Computed values

r²SCAN run on V3Si/Ge(001) finished: interface energy = 0.84 J/m²
r2SCAN+rVV10 with HSE06 band edges run on BaSrTi2O6(100) (I4mm) [perovskite (110)] on LuNiSb(110) (F-43m) finished: valence offset (film less substrate) = -3.31 eV, conduction offset (film less substrate) = -0.35 eV